According to DFT-HSE06, RbCsAg3AuSb2 in Cm, #8 has a lowest zone-centre optic mode frequency (negative when imaginary) of 24.17 1/cm. According to DFT-PBEsol, Ga7P2As2Sb3 in R3m (on the lattice of In7P2As2Sb3) has a lowest zone-centre optic mode frequency (negative when imaginary) of 28.55 1/cm.